We ran r²SCAN+D3(BJ) on TiZr$_2$Se$_6$ in No. 162 and found that its mean atomic volume is 24.3 A^3/atom. When the (001) surface of MnFeB3 in Cmcm (10.3 Å film) is calculated with DFT-r2SCAN, the γ$_{surf}$ is 2.57 J m-2. When UMoC2 in Pnma is calculated with LDA+SOC (remark: doubtful: it includes the strain energy of another functional's geometry), the E$_{form}$ is -0.35 eV atom⁻¹. We ran DFT-HSE06 on rhombohedral SmOF and found that its total magnetic moment per atom is 1.67 μB/atom. We ran r²SCAN+D3(BJ) on Zn substituting for Al (site 1 of 5) in Ti3Ru8Al5 in I4mm (1 in 10) and found that its electronic density of states near the Fermi level (within about 0.4 eV) is 0.661 states/eV per atom. When a W dopant on a Hf site (W$_\text{Hf}$) in Hf$_2$Si in No. 140 (site fraction 1/16) is calculated with DFT-r2SCAN, the substitution energy is 1.00 eV. When a neutral vacancy on the Fe sublattice (V$_\text{Fe}$) (13-fold site) in Fe$_6$SiGe$_2$ in No. 157 (supercell size: 27 atoms, reference: pure elements) is calculated with DFT-HSE06 (remark: doubtful: it includes the strain energy of another functional's geometry), the E$_{form}$ is 0.54 eV. We ran DFT-PBEsol on the (100) face of AlGaAsSb in No. 25 (d$_{slab}$ = 18.8 Å) and found that its theoretical bandgap is 0.49 eV. We ran DFT-HSE06 on a S dopant on a Sb site (S$_\text{Sb}$) (site 2 of 3) in Al$_2$Ga$_5$P$_4$Sb$_3$ in No. 8 (site fraction 1/9) (remark: doubtful: it includes the strain energy of another functional's geometry) and found that its substitution energy is -0.25 eV. We ran DFT-HSE06 on AgZnVO4 in I-4 and found that its mean atomic volume is 15.7 A^3/atom. We ran DFT-PBEsol on Pd7InSb2 in I4/mmm and found that its mean atomic volume is 17.5 A^3/atom. We ran DFT-PBEsol on a Zn dopant on an In site (Zn$_\text{In}$) in InPS$_2$Se$_2$ in No. 1 (site fraction 1/6) and found that its substitution energy is 0.78 eV. We ran LDA+U on UO$_2$F$_2$ in No. 166 and found that its theoretical largest E$_g$ near the Fermi energy is 4.210 eV and its theoretical gap between the highest occupied and lowest unoccupied levels is 4.210 eV. When the (11-20) face of ZnNiBe$_6$ in No. 166 (d$_{slab}$ = 5.5 Å) is calculated with r²SCAN+rVV10, the γ$_{surf}$ is 1.97 J m-2. When the (10-10) face of Ti$_3$AsSe$_3$ in No. 176 (d$_{slab}$ = 8.5 Å) is calculated with HSEsol, the theoretical bandgap is 0.00 eV. When SnRhZr$_6$ in No. 200 is calculated with DFT-PBEsol, the electronic density of states near the Fermi level (within about 0.4 eV) is 1.104 states/eV per atom. When Pt2AuCuPd4 in I4/mmm is calculated with PET-OMAD-S (machine-learned potential), the θ$_D$ from the mean sound velocity is 258.8 K. We ran PET-OMat-S (machine-learned potential) on the (010) surface of Ge3C in Imm2 (11.8 Å film) and found that its γ$_{surf}$ is 0.00 J m-2. We ran HISS on the (110) surface of RhAg3Zn4 in P4/mmm (6.5 Å film) (remark: doubtful: it includes the strain energy of another functional's geometry) and found that its γ$_{surf}$ is 1.17 J m-2. When a Sn dopant on a Sb site (Sn$_\text{Sb}$) (site 2 of 3) in BiSb$_3$Se$_4$Te$_2$ in No. 1 (site fraction 1/9) is calculated with HSE06+D3(BJ), the substitution energy is -0.18 eV. We ran MACE-MPA-0 (machine-learned potential) on Pd$_3$NiPt$_4$Mg in No. 42 and found that its bulk modulus B is 179 GPa. When Cd substituting for Cu in RbCuO in I4/mmm (1 in 12) is calculated with AM05 (remark: doubtful: it includes the strain energy of another functional's geometry), the substitution energy is 1.12 eV. When the (100) surface of FeNbGe2 in P4/nmm (7.2 Å film) is calculated with DFT-PBEsol, the electronic density of states near the Fermi level (within about 0.2 eV) is 0.741 states/eV per atom, the spin polarization near the Fermi level is -5.69 % and the largest atomic spin magnetic moment is 2.010 Bohr magnetons. When NiIrGe$_2$ in No. 26 is calculated with optB86b-vdW (remark: doubtful: it includes the strain energy of another functional's geometry), the E$_{form}$ is -0.32 eV atom⁻¹.